* NaLiY2O4 (Pmma): DFT (r2SCAN) net magnetization 0.00 Bohr magnetons per atom
* Cs2MnPdCl6 (I4/mmm): r2SCAN+U+rVV10 net magnetization 0.00 Bohr magnetons per atom
* RbKAg2Te2 (P4mm): HSEsol net magnetization 0.00 Bohr magnetons per atom
* AgScTe2 (R-3m): r2SCAN+rVV10 net magnetization 0.00 Bohr magnetons per atom